DFT results

formula & system & functional & remark & S 2p3/2 binding energy (referenced to the vacuum level of the adsorbate-free surface, calibrated to one measured line) [eV] \\
\hline
bare anatase TiO2(101) & S atom (bonded to H and C, and to Ti of the surface) of intact adsorbed MeSH, coverage 0.86 per nm² & PBEsol ΔSCF on r2SCAN+rVV10 geometries & its lab check passed, but had no case like this & 169.21 \\
Ge(100)-(2×1) with every dimer capped by one SH and one H, the SH groups aligned on one side of the row & surface S atom (bonded to Ge, and to Si of the adsorbate; 0.1 Å above the adsorbate-free surface's top heavy atom) beside the adsorbed product of the step S-H* + SiH3(NiPr2) → S-SiH3* + HNiPr2, θ = 0.78 nm⁻² & PBEsol ΔSCF on r2SCAN+rVV10 geometries & its lab check passed, but had no case like this; the product may have lower forms & 166.90 \\